Calculated properties

At the DD-PBE0 on HSE06 geometries level, a B vacancy in h-boron nitride (at the measured lattice, charge -1, spin 1, about D3h symmetry, nucleus: B with 3 N at 1.43 to 1.45 Å, 3.81 Å from the atom with the most spin, mean of 3 alike) shows an isotropic ¹¹B hyperfine coupling a of -0.77 MHz, an axial ¹¹B hyperfine coupling b (A∥ = a + 2b) of 0.28 MHz, a quadrupole coupling eQVzz/h of ¹¹B of 3.71 MHz and a net spin on the atom (in its Voronoi cell) of -0.002 electrons.